compound & symmetry & case & theory & remark & result \\
\hline
β-Ga2O3 & C2/m & Mg on Ga's site, octahedral Ga site, charge -1, no free-carrier scattering, 1e20 defects/cm³, averaged over directions & PBEsol (partly with r2SCAN force constants) + T-matrix and Boltzmann transport & the same calculation in r2SCAN missed its lab check on dopants that give free carriers; the defect's scattering is probably a little low & lattice thermal conductivity at 300 K with defect scattering from force-constant changes only 16.6 W/m·K \\
3C-SiC & F-43m & Ru incorporated on the Si sublattice (Ru_{Si}), neutral, 1e20 defects/cm³ & PBEsol (partly with r2SCAN force constants) + T-matrix and Boltzmann transport & the same calculation in r2SCAN missed its lab check; may not be converged in the phonon mesh; from a small supercell, whose images affect the defect strongly & lattice thermal conductivity κL at 300 K in the mass-only approximation for defect scattering 208 W/m·K; lattice thermal conductivity at 300 K with defect scattering from force-constant changes only 324 W/m·K \\